Calculated properties

| crystal | space group | method | sizes of the largest moments within atomic spheres (V) [μB] |
|---|---|---|---|
| rubidium vanadium fluoride (Rb2VF4) | No. 139 | hybrid DFT (HSE06) | 2.28 |